formula, space group, system, method, calculated E_gap [eV]
CoSnWO6, "P-1, #2", -, r2SCAN+U+rVV10, 2.06
BiFeO4, "I4_1md, #109", -, hybrid DFT (HSE06), 0.90
BaLa3Y2ScHfO12, P1, -, hybrid DFT (HSE06), 5.94
Zn2Nb2Se5, "C2/m, #12", -, r2SCAN+rVV10, 0.00
Sc4MgFe2Ni, "I4/mmm, #139", -, DFT (r2SCAN), 0.00
MgReN3, "Ama2, #40", -, DFT (r2SCAN), 1.93
MnWN2, P63/mmc, -, DFT (r2SCAN), 0.62
Mn3B, P42/n, -, DFT (r2SCAN), 0.00
Mn2SiO6, "Pbcn, #60", -, hybrid DFT (HSE06), 2.90
GaTiN2, "Pnma, #62", -, DFT (r2SCAN), 0.00
Ca2(CN2)Cl2, C2/m, -, DFT (r2SCAN), 5.04
TiMo6Se8, "P-1, #2", start: HSE06, GW (G0W0 from HSE06), 0.21